| Crystal | Space group | Case | Theory | Distance between Mg and its nearest Al neighbour [angstrom] | Bond-stretching force constant k between Mg and its nearest Al neighbor [eV/Å²] | Magnesium–aluminum separation for the 2nd through 5th closest neighboring aluminum atoms [angstrom] | Radial force constant kr between Mg and each of the 2nd to 5th closest neighbouring Al atoms [eV/Å²] |
|---|---|---|---|---|---|---|---|
| wurtzite AlN | P63mc | interstitial Mg, neutral | GGA-PBEsol | 2.30 | 10.1 | 2.48 | 6.6 |